Simulation summary

| crystal | space group | case | functional | remark | result | expt. |
|---|---|---|---|---|---|---|
| Pt2Si | P31m, No. 157 | Ni incorporated on the Pt sublattice (Ni_Pt) (11-fold site), 1 of 18 replaced | SevenNet-l3i5 (machine-learned potential) | - | ΔE_sub 0.17 eV | - |
| V4C2PS (11-20) | P-6m2, No. 187 | 6.1 Å slab | DFT-HSE06 | - | D(E) averaged from about 0.2 eV below to about 0.2 eV above EF 0.594 states/eV per atom | - |
| V5S8 | C2/m, No. 12 | Co incorporated on the vanadium sublattice (Co_V) (site 1 of 3), 1 of 10 replaced | DFT-r2SCAN | - | lattice parameter a 11.17 angstrom; b 6.732 angstrom; cell parameter along the c axis 7.957 angstrom; ⟨d⟩ from the doped site to its 6 NNs 2.395 angstrom; volume change per atom -0.935 % | - |
| Ti2Cu3Al | P63/mmc, No. 194 | neutral Al-on-Ti antisite defect (Al_Ti), 36 atoms per supercell, pure elements as reference | rVV10 | doubtful: it includes the strain energy of another functional's geometry | E_form -0.23 eV | - |
| HfTa5Mo4 (110) | P4/mmm, No. 123 | 6.8 Å slab | DFT-PBEsol | - | specific surface energy 2.77 J m-2 | - |
| RbCrSe2 | R3m, No. 160 | - | PBEsol+U | - | total magnetic moment per atom 0.75 μB per atom | - |
| cubic perovskite KCuF3 | - | neutral Cu vacancy (V_Cu), simulation box of 40 atoms | DFT-r2SCAN | - | mean outward relaxation of the nearest neighbours around the defect 0.196 angstrom; maximum host-atom displacement 0.196 angstrom | - |
| Cr2GaC | R-3m, No. 166 | - | WC | - | total magnetic moment per atom 0.42 μB per atom | - |
| ScNi2Ga | Fm-3m | neutral Ni-on-Sc antisite, 32-atom cell, from the pure elements | DFT-r2SCAN | - | E_form 1.67 eV | - |
| MgP2 | Pna21, No. 33 | neutral P vacancy (V_P) (site 2 of 2), simulation box of 48 atoms | RS-DDH | - | calculated max. energy gap near EF 1.048 eV; calculated electronic gap between occupied and empty levels 1.048 eV; net spin magnetization integrated over the cell 1 μ_B; largest atomic spin magnetic moment 0.197 μ_B | - |
| Ir5RhCo8 | C2 | - | DFT-PBEsol | - | D(E) averaged from about 0.4 eV below to about 0.4 eV above EF 1.327 states/eV per atom; electron spin polarization in an energy window around EF -16.03 %; largest atomic spin magnetic moment 1.665 μ_B; mixing energy relative to Ir3Co4 and Rh3Co4 in the Imm2 structure 1.675 meV per atom | - |
| PdAuAg6 | P-6m2, No. 187 | Cu incorporated on the Au sublattice (Cu_Au), 1 of 6 replaced | r²SCAN+SOC | - | ΔE_sub 0.60 eV | - |
| LiFeAl2O6 | C2/m | - | DFT-PBEsol | not the ground state | largest atomic spin magnetic moment 2.322 μ_B | - |
| InAlN2 | P3m1, No. 156 | neutral N vacancy (V_N) (next to 3 Al and 1 In), simulation box of 36 atoms | DFT-HSE06 | - | calculated max. energy gap near EF 2.480 eV; calculated electronic gap between occupied and empty levels 0.000 eV | Al0.5In0.5N (alloy, wurtzite, P63mc): optical gap 2.56 eV (film, sputtered on sapphire, degenerate n-type 10^20-10^21 cm-3, Burstein-Moss shifted) |
| KLaS2 (11-20) | R-3m, No. 166 | 8.5 Å slab | DFT-r2SCAN | - | electron affinity (EA) 1.68 eV | - |
| RhAg2Zn5 (100) | I4/mmm, No. 139 | 7.8 Å slab | DFT-r2SCAN | - | WF 4.39 eV | - |
| In3AlO6 (11-20) | P-6m2, No. 187 | 3.4 Å slab | DFT-r2SCAN | - | calculated smallest direct gap 2.141 eV | - |
| Ti3Al | P63/mmc | - | DFT-r2SCAN | - | lattice parameter a 5.746 angstrom; cell parameter along the c axis 4.631 angstrom; density ρ 4.278 g/cm3; average distance from each atom to its closest neighbor 2.809 angstrom; closest atom–atom distance 2.804 angstrom | a = 5.77, c = 4.62 Å (DO19), density 4.2 g/cm³ |
| NbSn2S6 | R-3, No. 148 | neutral interstitial Li (Li_i), 36 atoms per supercell, pure elements as reference | r²SCAN+D3(BJ) | - | E_form -2.64 eV | - |
| Co3NiSe4S4 | C2/m, No. 12 | - | DFT (LDA) | doubtful: it includes the strain energy of another functional's geometry | E_form -0.49 eV/atom | - |
| Cd2HgS3 | Imm2, No. 44 | - | PET-OMAD-S (machine-learned potential) | - | average volume per atom 24.9 A^3/atom | - |
| NaGe6 | Cmcm, No. 63 | - | DFT-HSE06 | - | calculated electronic band gap 0.00 eV | - |
| CaYNi2As2 | P63/mmc, No. 194 | neutral Ca-on-As antisite defect (Ca_As), 36 atoms per supercell, pure elements as reference | DFT-r2SCAN | - | E_form 4.78 eV | - |
| ScAgGa | P-62m, No. 189 | - | MACE-MPA-0 (machine-learned potential) | without LO-TO splitting | top zone-centre optical mode 197 cm^-1 | - |
| CaHgBr2 | R-3m, No. 166 | - | r²SCAN+SOC | - | direction-averaged hole mass mh (harmonic mean) 1.510 m_e | - |
| stannite Cu2ZnGeS4 | I-42m, No. 121 | Pt incorporated on the Ge sublattice (Pt_Ge), 1 of 4 replaced | DFT (LDA) | doubtful: it includes the strain energy of another functional's geometry | ΔE_sub 1.73 eV | - |
| LaAgF4 | P4/mmm, No. 123 | - | DFT-HSE06 | - | E_form -3.25 eV/atom | - |
| Rh3Pt5 | C2, No. 5 | neutral Pt vacancy (V_Pt) (next to 8 Pt and 4 Rh), simulation box of 32 atoms | DFT-PBEsol | - | D(E) averaged from about 0.4 eV below to about 0.4 eV above EF 1.541 states/eV per atom | - |
| SnPtS3Se | C2/m, No. 12 | - | optB88-vdW | - | calculated max. energy gap near EF 0.666 eV; calculated electronic gap between occupied and empty levels 0.666 eV | - |
| Mn3Co7 (101) | P4/mmm, No. 123 | 7.2 Å slab | DFT-HSE06 | not the ground state; doubtful: it includes the strain energy of another functional's geometry | specific surface energy 2.01 J m-2 | - |
| Zr2RhPt3Si4 | P-4m2, No. 115 | Hf incorporated on the Zr sublattice (Hf_Zr), 1 of 8 replaced | MACE-MPA-0 (machine-learned potential) | - | ΔE_sub 0.43 eV | - |
| SrMg2H6 | P4/mmm, No. 123 | - | DFT-HSE06 | - | calculated max. energy gap near EF 3.738 eV; calculated electronic gap between occupied and empty levels 3.738 eV | - |